Simulation summary

the reaction cyclo[CH(SiH2)CHCHCHCH]* → cyclo[CH(SiH)CHCHCHCH]* + H* on Co/Si-terminated CoSi(100) was studied in rev-vdW-DF2 (remark: this method missed its lab check; the top lies below the separated reactants or products), where its activation barrier from the adsorbed reactant equals 0.28 eV. The reaction O-Hf(C5H5)(NMe2)2* + H → O-Hf(C5H5)(NMe2)* + HNMe2 (ligand's removal by a hydrogen atom; following O-H* + HfCp(NMe2)3 → O-Hf(C5H5)(NMe2)2* + HNMe2; the grafted Hf is bonded to one O of the surface) on hydroxylated α-cristobalite SiO₂(101) with 4.9 single silanols per nm² (1.63 nm² surface cell) was studied in rev-vdW-DF2//r²SCAN+rVV10 (remark: not checked against measurements; other bonds change too), where its reverse barrier (from the adsorbed products) equals 1.05 eV and its overall barrier (largest rise from any state to a later one, desorption included) equals 1.04 eV. Within r²SCAN, a pair of substitutional Mo and Cl atoms on the Cu sublattice of Cu (Fm3̄m) (108-site supercell, pair separation 4.56 Å, lattice-site separation 4.37 Å, 2 common host neighbors) is found to have a shortest Cl-Cu distance of 2.49 Å and a displacement of Cl off the lattice site of 0.18 Å. Within r²SCAN+rVV10, the removal of one surface atom as GeF4(g) on initially bare Si0.5Ge0.5(100), with buckled dimers (p(2×2)), after adsorbing 6.5 HF per nm² (1.23 nm² surface cell) (remark: not checked against measurements; a rebuilt layer, which a real surface needn't reach; an upper bound; one random arrangement of the alloy) is found to have a removal energy (at the easiest site found, with any ligands taken from the surface) of 6.57 eV.